DFT results

Formula & Case & Theory & Minimum W–W distance within the cluster [Å] & Minimum distance to surface O atoms [Å] & sum of the Bader charges of the cluster atoms [e] & Total Hirshfeld spin moment of the cluster [μB] & Cluster–support adhesion energy, E$_{adh}$ (gas-phase cluster fixed in the adsorbed geometry as reference, positive for binding) [eV] \\
\hline
adsorbed 2-atom W cluster on the clean hexagonal La$_{2}$O$_{3}$ (0001) facet & lowest heaped or upright form & r²SCAN+rVV10 & 2.13 & 2.43 & 0.19 & 0.7 & 1.73 \\